First-principles data

formula  symmetry  case  functional  result
tetragonal Ti3WRu3Co  P4mm  -  LDA+SOC  net spin moment 0.18 μ_B/atom
tetragonal Ca2Ta2Ni11Pd  I4/mmm  -  DFT-PBEsol  formation energy from the elements -0.15 eV atom⁻¹
Ge6SnTe8  R-3  +1.5% shear strain between [11-20] and [0001]  hybrid DFT (HSE06)  calculated minimum direct energy gap 0.500 eV
trigonal LiRhSe2  P-3m1  8 GPa  PBEsol+DMFT  largest long-lived d-shell local moment in the paramagnetic state 0.010 μ_B; largest instantaneous d-shell magnetic moment 1.160 μ_B